Simulation summary

second intermediate in the aqueous cleavage of the Si-N bond of Si(NH2)(OH)2-NHSiH3 (a cluster model of silicon nitride) by water, 3 further explicit waters, in pure water, associative path; at this point: adduct by ωB97M-V/SMD//B3LYP-D4 => Wiberg index of the scissile Si–N bond to the leaving group 0.45, IAO-derived charge of the silicon center 1.83 e, intrinsic atomic orbital (IAO) charge of the departing nitrogen -0.95 e
gas-phase dissociative electron attachment e⁻ + AlH2(SMe) → AlH2 + SMe⁻ by B2GP-PLYP-D3(BJ)//ωB97X-D3(BJ) (remark: not checked against measurements) => 0 K thermochemical threshold energy 2.13 eV
gas-phase ligand exchange Cu(iPr-amd) + AlH(CH3)2 → CuH + Al(iPr-amd)(CH3)2, iPr-amd: N,N'-diisopropylacetamidinate by r²SCAN-D4//ωB97X-D3(BJ) (remark: not checked against measurements) => TS enthalpy at 298 K relative to separated reactants (singlet pathway, step 2 of 2) -259.0 kJ mol⁻¹
gaseous WS, name: tungsten monosulfide by ωB97M-V//ωB97X-D3(BJ) (remark: a ground state's spin is unsure) => energy of the optimised cation relative to the vertically ionised molecule -0.01 eV, anion relaxation energy (E_relaxed − E_neutral geometry) -0.12 eV
gaseous TeHPh, name: hydrido(phenyl)tellurium by r²SCAN-D4//ωB97X-D3(BJ) (remark: not checked against measurements) => vertical ionization energy 8.18 eV, adiabatic IE 7.66 eV
Ti-substituted Pbca ZrO2 (antipolar orthorhombic), Ti/(all cations) = 6.25%, epitaxial constraint: polar phase (001), biaxial strain -1%, orientation of lowest energy for this phase, 1 SQS, Zr30Ti2O64 by r²SCAN+rVV10 (remark: not checked against measurements) => ΔE relative to the polar Pca2_1 film -16.6 meV per formula unit
gas-phase reaction MoFCl5 → MoCl5 + F by a collision-limit estimate on ωB97M(2)//PBE0-D3(BJ) (remark: not checked against measurements) => maximum possible log10 k∞ at 200 °C, k∞ in s⁻¹ -12.8, maximum possible log10 k∞ at 300 °C, k∞ in s⁻¹ -7.5, maximum possible log10 k∞ at 400 °C, k∞ in s⁻¹ -3.8
bare MgO(100), C atom (bonded to H and 2 C) of intact adsorbed acetylacetone (enol), coverage 0.71 per nm² by PBEsol ΔSCF on r²SCAN+rVV10 geometries (remark: not checked against measurements; at best metastable, as a reacted form is lower; less sure, as electrons probably drifted into a level that the hole pulls down) => ΔEB(C 1s) relative to gas-phase acacH (C bonded to H and 2 C) -0.23 eV